formula & symmetry & method & mass density [g/cm3] & E_hull (compound itself excluded from the hull) [meV/atom] & E_coh [eV/atom] \\
\hline
Na3NiO3 & P-1 & r2SCAN & 3.10 & 15 & 3.72 \\